* layered LiMoO2 (space group R-3m), (10-10) surface, 6.4 Å film: vdW-DF (remark: doubtful: it includes the strain energy of another functional's geometry) surface energy 1.87 J/m2
* monoclinic RuCuO4 (space group P2_1/c), (010)-oriented surface, 8.7 Å film: MS-PBEl (remark: doubtful: it includes the strain energy of another functional's geometry) surface energy 0.47 J/m2